Formula	Symmetry	System	Method	Remark	Result
added Rh atom in a-SiN:H (H content 20 at.%)	-	average of the lowest-energy sites of the cells	HSE06 on r2SCAN geometries	not checked against measurements; the glass is a bond-switching model; the guest binds to a flaw of the glass in some cells; inside a band	(+3/+2) CTL above the VBM -0.01 eV
GaSb (gallium(III) antimonide)	-	Clᵢ	DD-RSH-CAM	an unsure finite-size correction; a lower state may be missing; not converged with the cell's size; spin-orbit coupling matters here, and is left out; this method missed its lab check	(+1/-1) CTL above the VBM 0.40 eV; (+1/-1) CTL below the CBM 0.61 eV
CaF2	Fm-3m	As on Ca's site	HSE06	a charge may not be stable; the host's gap may be too narrow	(-1/-2) CTL above the VBM 7.32 eV; (-1/-2) CTL below the CBM 2.13 eV; (-2/-3) CTL above the VBM 7.56 eV; (-2/-3) CTL below the CBM 1.89 eV
ferroelectric orthorhombic hafnium(IV) oxide	-	(F_O + F_O) complex, lowest formation energy configuration for each q	DD-r2SCAN	the pair may not be bound; not checked against measurements	(+2/0) CTL above the VBM 5.67 eV; linear pressure coefficient of ε(+2/0) − E_VBM 3 meV/GPa; pressure coefficient of the depth of the (+2/0) charge transition level below the conduction band edge 8 meV/GPa
GaN (gallium mononitride)	-	Ge_N, net magnetization 1 μB (q = +4), 2 μB (q = +3), metastable geometry for q = +4	HSE06	it has rearranged away from the named sites; one charge is never the lowest (negative U); the same atoms are lower as another defect; the spin is unsure	(+4/+3) CTL above the VBM 0.29 eV; (+4/+3) CTL below the CBM 2.93 eV
ruthenium interstitial in amorphous HfAl₂O₅	-	average of the lowest-energy sites of the cells	r2SCAN	not checked against measurements; a learned potential made the glass	(+4/+3) CTL above the VBM 0.57 eV; (+3/+2) CTL above the VBM 1.48 eV; (+2/0) CTL above the VBM 2.81 eV; acceptor ionization energy (0/-1) 3.47 eV
zinc-blende GeSi	F-43m	Bi on Si's site	r2SCAN with HSE06 band edges + a hydrogenic model with r2SCAN's band mass	spin-orbit coupling matters here, and is left out; this method missed its lab check	(+1/0) CTL above the VBM 1.07 eV; donor ionization energy (+1/0) 0.02 eV
Al₇GaN₈	No. 8	Bi_Ga, ordered alloy	r2SCAN with HSE06 band edges	spin-orbit coupling matters here, and is left out; an unsure finite-size correction; the host's gap may be too narrow	(+2/+1) CTL above the VBM 1.82 eV; (+2/+1) CTL below the CBM 3.41 eV